rev-vdW-DF2 predicts that the band of the O-H stretch of hydrogen-bonded OH bonded to Si (the higher in wavenumber of 2 such; one mode per cell) at the reacting site after the step O-H* + Hf(OMe)4 → O-Hf(OMe)3* + MeOH on α-cristobalite SiO2(101) with 4.9 single silanols per nm² (1.6 nm² cell) (remark: not checked against measurements; the product may have lower forms) has an infrared intensity (per cell, field normal to the surface) of 300 km/mol.
rev-vdW-DF2 gives the band of the antisymmetric Mo-F stretch of F bonded to Mo (mixed with the bend of OH bonded to two Al; the higher in wavenumber of 2 such; one mode per cell) at the reacting site after the step O-H* + MoF6 → O-MoF5* + HF on hydroxylated α-Al2O3(0001) slab bearing 15.3 bridging OH per square nanometer of surface (slab model with a cell area of 1.4 nm²) (remark: not checked against measurements; the product may have lower forms; less sure, as it couples to atoms that were held) an infrared intensity (per cell, field normal to the surface) of 31 km/mol.
rev-vdW-DF2 predicts that the band of the wag of SiH2 bonded to two Si (mixed with the twist of SiH2 bonded to two Si; one mode per cell) at the reacting site after the step Si2H6(g) → Si2H5* + H* (at the two atoms of one dimer (bare Si and bare Si)) on bare Si(001) slab with the (2×1) reconstruction (slab model with a cell area of 2.4 nm²) (remark: not checked against measurements; the product may have lower forms) has an infrared intensity (per cell, field normal to the surface) of 1.4 km/mol.
r2SCAN+rVV10 predicts that the band of the symmetric C-H stretch of CH3 bonded to N (4 modes per cell) at the reacting site after the step N-H* + Hf(NMe2)4 → N-Hf(NMe2)3* + HNMe2 on NH2/NH-terminated β-Si3N4(0001) (6.0 NH2 nm⁻², 6.0 NH nm⁻²) (slab model with a cell area of 1.5 nm²) (remark: not checked against measurements; the product may have lower forms) has an infrared intensity (per cell, field normal to the surface) of 79 km/mol.
r2SCAN+rVV10 predicts that the band of the antisymmetric C-H stretch of CH2 bonded to C and Zn (one mode per cell) at the reacting site after the step O-H* + ZnEt2 → O-ZnEt* + C2H6 on HfO2(-111) (monoclinic, hydroxylated, terminal OH 2.3/nm², bridging OH 2.3/nm²) (slab model with a cell area of 1.3 nm²) (remark: not checked against measurements; the product may have lower forms) has an infrared intensity (per cell, field normal to the surface) of 0.1 km/mol.
PBEsol gives the band of the Ti-F stretch of F bonded to Ti (6 modes per cell) on fluorinated anatase TiO2(001), with 4.7 terminal F per nm² (slab model with a cell area of 1.3 nm²) (remark: not checked against measurements; the real surface's full reconstruction is left out) an infrared intensity (per cell, field normal to the surface) of 190 km/mol.
rev-vdW-DF2 predicts that the band of the bend of SiH bonded to two Ge (mixed with the bend of H bonded to two Si; the lower in wavenumber of 2 such; one mode per cell) at the reacting site after the step Cl* + H* → HCl(g) (with both atoms from the first of two neighbouring top atoms that aren't dimerised (SiH-Cl and SiH-H); each site atom also has an outer H) on otherwise H-covered Ge(001)-2×1, with its top layer of Si (slab model with a cell area of 2.6 nm²) (remark: not checked against measurements; the product may have lower forms) has an infrared intensity (per cell, field normal to the surface) of 0.0 km/mol.
rev-vdW-DF2 gives the band of the antisymmetric Mo-O stretch of O bonded to Mo and Ru (one mode per cell) at the reacting site after the step MoO2Cl2 → MoO2Cl* + Cl* on bare Ru(0001) (1.0 nm² cell) (remark: not checked against measurements; the product may have lower forms) an infrared intensity (per cell, field normal to the surface) of 0.0 km/mol.
rev-vdW-DF2 gives the band of the antisymmetric deformation of SiH3 bonded to Si (2 modes per cell) at the reacting site after the step SiH2(g) + H* → SiH3* (at a surface Si atom at a step's edge; with very narrow terraces) on hydrogen-covered (000-1) face of 4H-SiC with bilayer-height steps (slab model with a cell area of 2.6 nm²) (remark: not checked against measurements; the product may have lower forms) an infrared intensity (per cell, field normal to the surface) of 8.1 km/mol.
rev-vdW-DF2 gives the band of the rock of CH3 bonded to Si (mixed with the antisymmetric Si-C stretch of CH3 bonded to Si; the 3rd highest in wavenumber of 3 such; 2 modes per cell) at the reacting site after the step O-H* + SiMe3(NMe2) → O-SiMe3* + HNMe2 on (0001) facet of hexagonal wurtzite ZnO hydroxylated to 5.6 bridging OH sites per nm² (slab model with a cell area of 1.1 nm²) (remark: not checked against measurements; the slab has an unscreened polarization field; the product may have lower forms) an infrared intensity (per cell, field normal to the surface) of 0.0 km/mol.
rev-vdW-DF2 predicts that the band of the symmetric Si-H stretch of SiH3 bonded to Si (one mode per cell) at the reacting site after the step SiH4(g) → SiH3* + H* (at the two atoms of one dimer (bare Si and bare Si)) on clean Si0.5Ge0.5(001)-2×1 (slab model with a cell area of 2.5 nm²) (remark: not checked against measurements; the product may have lower forms) has an infrared intensity (per cell, field normal to the surface) of 9.2 km/mol.